DFT results

Calculations on a Zn atom (bonded to 3 O; 2.26 Å from the defect) at interstitial H (charge -1; as H on metal; nearest metals In at 1.9 Å, Zn at 2.1 Å, Ga at 2.1 Å, Zn at 2.3 Å and In at 3.1 Å) in amorphous-phase InGaZnO<sub>4</sub> with LAK on r²SCAN geometries (remark: such values missed their lab check; a learned potential made the glass; usually not the lowest form at this charge) yield a ⁶⁷Zn NMR quadrupolar coupling parameter C_Q of 51.8 MHz. Calculations on the reaction O-H* + PCl3 → O-PCl2* + HCl on methylated amorphous SiO2 (a model of SiOCH), with 2.8 Si-CH3 and 1.4 OH per nm² (1.45 nm² cell, gas at 10 Pa) with transition-state theory on optB88-vdW//r²SCAN+rVV10 (remark: r2SCAN+rVV10 missed its lab check on sticking probabilities; one patch of a glass that a learned potential made; the slab may have a lower form) yield an Arrhenius parameter E<sub>a</sub> for the rate constant from the adsorbed state at 250 °C of 1.37 eV, a log k (base 10, k in s⁻¹) for the surface reaction from the adsorbed state at 250 °C of -1.5, a log10 of the reverse rate constant in s⁻¹ at 250 °C of -2.5 and a log10 of the reaction probability at 250 °C of -11.9.